Computed values

| crystal | symmetry | functional | remark | result | observed |
|---|---|---|---|---|---|
| cubic Sc6Lu2N7 | #225 | r2SCAN | - | enthalpy of formation -2.0 eV/atom | - |
| NaBaSb | P-62m | r2SCAN | - | enthalpy of formation -1.1 eV/atom | - |
| Cs2NaLuH6 | Fm-3m | r2SCAN | - | bulk modulus B_0 19 GPa | - |
| monoclinic Al20Zn7Mo9 (6 2 -1) | #12 | r2SCAN | - | γ_surf 1.8 J/m^2 | - |
| tetragonal Cd3Mg2TeS4 | #119 | r2SCAN | - | r2SCAN high-frequency relative permittivity 5.18 | - |
| Heusler ZnCo2Ge | - | r2SCAN | - | shear modulus μ 85 GPa; Young's modulus E 221 GPa | - |
| rhombohedral CrNi15TlSi7O32 | #160 | r2SCAN+U | - | crystal density 5.66 g cm⁻³; formation energy with respect to competing phases 26 meV/atom | - |
| Li2Ta4O11 | R-3c | r2SCANh | - | enthalpy of formation -3.0 eV/atom | - |
| triclinic In8Zn4Cd2PbSe20 | #1 | HSE06 | - | calculated E_g (direct) 1.20 eV | - |
| trigonal Hf2CaN3 | #164 | r2SCAN | - | formation energy with respect to competing phases -10 meV/atom; D(E_F) 0.17 per eV per atom | - |
| hexagonal TiMgS2 (10-13) | #194 | r2SCAN | may be polar | γ_surf 1.0 J/m^2 | - |
| alpha-TeO2 | P41212 | r2SCAN | - | shear modulus μ 20 GPa; Young's modulus E 52 GPa | shear modulus 20.42 GPa (tetragonal, 293 K, Hill average from single-crystal constants, ultrasonic pulse), Young's modulus 45 GPa |
| orthorhombic CdLaAsSe | #59 | r2SCAN+rVV10 | - | V/N 27 Å3/atom | - |
| tetragonal Ga3Mn2 | #83 | r2SCAN | - | shear modulus μ 58 GPa; Young's modulus E 144 GPa | - |
| rhombohedral Ga2ScO2 | #166 | r2SCAN | - | enthalpy of formation -2.1 eV/atom | - |
| tetragonal Re2Ta3Mg2Na | #123 | r2SCAN | - | crystal density 10.47 g cm⁻³; formation energy with respect to competing phases 325 meV/atom; cohesive energy per atom 5.40 eV/atom; D(E_F) 0.64 per eV per atom | - |